Simulation summary

| Formula | Symmetry | Functional | Surface formation energy [J/m^2] |
|---|---|---|---|
| Y$_{3}$In$_{5}$O$_{12}$(110) surface | Ia$\bar{3}$d, cubic | DFT (r2SCAN) | 1.66 |